r2SCAN meta-GGA run on Y2Mg3In4 (space group Cmce) finished: electric field gradient V_zz at Y = 4.73 ×10²¹ V/m², electric field gradient asymmetry η at the yttrium nucleus = 0.09